Q: What does the study of a defect (r2SCAN, against HSE06's band edges) give for the point defect Cu_{i} in monoclinic In2ZnAg2S5 (Cm, monoclinic)?
A: The E_f(defect) at E_F = (E_V + E_C)/2 for the most favorable chemical potentials is 0.70 eV and the ΔE_f of the interstitial (E_F at mid-gap, μ of the pure element) is 0.45 eV.

Task: estimate the the study of a defect (r2SCAN, against HSE06's band edges) result for the point defect Co_{Ga} in orthorhombic Ga2Ca2O5 (Ima2, orthorhombic).
Answer: E_f(defect) at E_F = (E_V + E_C)/2 for the most favorable chemical potentials 0.26 eV and defect formation energy at mid-gap on the lowest-energy site under the most favorable growth conditions 0.26 eV

Q: What does the study of a defect (r2SCAN, against HSE06's band edges, with one trapped carrier's self-interaction removed) give for the point defect Li_{Mg} in rock salt MgO?
A: The E_f(defect) at E_F = (E_V + E_C)/2 for the most favorable chemical potentials is -0.76 eV.

Q: What does the study of a defect (r2SCAN, against HSE06's band edges, with one trapped carrier's self-interaction removed) give for the point defect H_{i} in monoclinic PaSbO5 (C2/c, monoclinic)?
A: The E_f(defect) at E_F = (E_V + E_C)/2 for the most favorable chemical potentials is 0.16 eV.

Task: estimate the the study of a defect (r2SCAN, against HSE06's band edges) result for the point defect Tl_{Hg} in orthorhombic ordered Hg0.25Zn0.75O (Pmn2_1, orthorhombic).
Answer: E_f(defect) at E_F = (E_V + E_C)/2 for the most favorable chemical potentials -0.95 eV and defect formation energy at mid-gap on the lowest-energy site under the most favorable growth conditions -0.95 eV

Q: What does the study of a defect (r2SCAN+rVV10, against HSE06's band edges) give for Rh on Sb's site in ScSb3Te6 (R-3m)?
A: The E_f(defect) at E_F = (E_V + E_C)/2 for the most favorable chemical potentials is 1.01 eV.

Q: What does the study of a defect (r2SCAN+rVV10, against HSE06's band edges) give for the point defect Zn_{i} in cubic ordered In0.875Al0.125Sb (F-43m, cubic)?
A: The E_f(defect) at E_F = (E_V + E_C)/2 for the most favorable chemical potentials is 1.42 eV and the ΔE_f of the interstitial (E_F at mid-gap, μ of the pure element) is 1.42 eV.

Task: estimate the the study of a defect (r2SCAN, against HSE06's band edges, with one trapped carrier's self-interaction removed) result for the point defect Cu_{i} in orthorhombic Be2CdSe3 (Fdd2, orthorhombic).
Answer: E_f(defect) at E_F = (E_V + E_C)/2 for the most favorable chemical potentials 1.75 eV and ΔE_f of the interstitial (E_F at mid-gap, μ of the pure element) 1.75 eV

Task: estimate the the study of a defect (r2SCAN, against HSE06's band edges) result for V on Sc's site in YSc3O6 (Ia-3).
Answer: E_f(defect) at E_F = (E_V + E_C)/2 for the most favorable chemical potentials 0.44 eV

Task: estimate the the study of a defect (r2SCAN+rVV10, against HSE06's band edges) result for the point defect Sb_{As} in rhombohedral InZnAsSe (R3m, rhombohedral).
Answer: E_f(defect) at E_F = (E_V + E_C)/2 for the most favorable chemical potentials 0.46 eV

Task: estimate the the study of a defect (r2SCAN, against HSE06's band edges) result for the point defect Sb_{Se} in orthorhombic GaCuSeS (I2_12_12_1, orthorhombic).
Answer: E_f(defect) at E_F = (E_V + E_C)/2 for the most favorable chemical potentials 1.27 eV

Q: What does the study of a defect (r2SCAN, against HSE06's band edges) give for interstitial N in ZnHfN2 (P3m1)?
A: The E_f(defect) at E_F = (E_V + E_C)/2 for the most favorable chemical potentials is 3.44 eV and the ΔE_f of the interstitial (E_F at mid-gap, μ of the pure element) is 2.95 eV.